Computed values

AlN (P63mc), recoiling N atom, wurtzite structure, bonded to 4 Al, 192-atom cell at 0 K, kicked along [-0.79 -0.21 1 -0.34], 40° from pointing at a bonded neighbour, on a line that passes 1.2 Å from the Al atom 1.5 Å ahead, one trajectory after a recoil of 29.7 eV by r2SCAN molecular dynamics → PKA displacement at t = 2.78 fs 0.55 Å, PKA displacement at t = 3.91 fs 0.76 Å, PKA displacement at t = 5.09 fs 0.96 Å, PKA displacement at t = 7.7 fs 1.34 Å, PKA displacement at t = 11.41 fs 1.83 Å, PKA displacement at t = 17.85 fs 2.55 Å
magnesium oxide (Fm-3m), lattice O atom given an initial recoil energy, bonded to 6 Mg, 184-atom cell at 0 K, kicked about 3° off [111], 53° from pointing at a bonded neighbour, on a line that passes 0.2 Å from the Mg atom 3.6 Å ahead, one trajectory after a recoil of 67.5 eV by r2SCAN molecular dynamics → PKA displacement at t = 2.76 fs 0.78 Å, PKA displacement at t = 3.96 fs 1.11 Å, PKA displacement at t = 5.61 fs 1.55 Å, PKA displacement at t = 8.2 fs 2.19 Å, PKA displacement at t = 12.21 fs 2.82 Å, PKA displacement at t = 18.66 fs 2.79 Å
Al2O3, recoiling Al atom, corundum structure, bonded to 6 O, 190-atom cell at 0 K, kicked about 3° off [10-10], 37° from pointing at a bonded neighbour, on a line that passes 0.6 Å from the Al atom 2.7 Å ahead, one trajectory after a recoil of 88.7 eV by r2SCAN molecular dynamics → PKA displacement at t = 3.13 fs 0.78 Å, PKA displacement at t = 4.98 fs 1.20 Å, PKA displacement at t = 7.53 fs 1.70 Å, PKA displacement at t = 10.54 fs 2.14 Å, PKA displacement at t = 16.41 fs 2.56 Å, PKA displacement at t = 24.19 fs 2.67 Å
carbon (Fd-3m), lattice C atom given an initial recoil energy, bonded to 4 C, 184-atom cell at 0 K, kicked about 3° off [100], 52° from pointing at a bonded neighbour, on a line that passes 0.2 Å from the C atom 3.5 Å ahead, one trajectory after a recoil of 32.6 eV by r2SCAN molecular dynamics → PKA displacement at t = 2.46 fs 0.54 Å, PKA displacement at t = 3.47 fs 0.75 Å, PKA displacement at t = 5.11 fs 1.04 Å, PKA displacement at t = 7.64 fs 1.43 Å, PKA displacement at t = 10.6 fs 1.81 Å, PKA displacement at t = 16.59 fs 2.26 Å
silicon carbide (F-43m), lattice C atom given an initial recoil energy, bonded to 4 Si, 184-atom cell at 0 K, kicked about 3° off [111], 68° from pointing at a bonded neighbour, on a line that passes 1.6 Å from the Si atom 3.2 Å ahead, one trajectory after a recoil of 20.6 eV by r2SCAN molecular dynamics → PKA displacement at t = 272.25 fs 2.86 Å
SiO2, recoiling Si atom, α-quartz structure, bonded to 4 O, 180-atom cell at 0 K, kicked along [0.5 0.5 -1 -0.51], 36° from pointing at a bonded neighbour, on a line that passes 0.7 Å from the O atom 3.4 Å ahead, one trajectory after a recoil of 39.1 eV by r2SCAN molecular dynamics → PKA displacement at t = 37.69 fs 2.80 Å, PKA displacement at t = 54.48 fs 3.31 Å, PKA displacement at t = 82.16 fs 3.41 Å, PKA displacement at t = 123.55 fs 2.29 Å, PKA displacement at t = 183.43 fs 0.85 Å, PKA displacement at t = 275.5 fs 0.87 Å
silicon (Fd-3m), lattice Si atom given an initial recoil energy, bonded to 4 Si, 144-atom cell at 0 K, kicked along [-1 0.03 0.54], 40° from pointing at a bonded neighbour, on a line that passes 1.1 Å from the Si atom 3.7 Å ahead, one trajectory after a recoil of 24.8 eV by r2SCAN molecular dynamics → PKA displacement at t = 36.75 fs 3.13 Å, PKA displacement at t = 55.16 fs 3.11 Å, PKA displacement at t = 83.64 fs 3.03 Å
silicon nitride, lattice N atom given an initial recoil energy, β-Si3N4 structure, off the threefold axes, bonded to 3 Si, 182-atom cell at 0 K, kicked along [-0.03 -0.1 0.13 1], 60° from pointing at a bonded neighbour, on a line that passes 0.3 Å from the Si atom 3.4 Å ahead, one trajectory after a recoil of 56.3 eV by r2SCAN molecular dynamics → PKA displacement at t = 293.67 fs 3.21 Å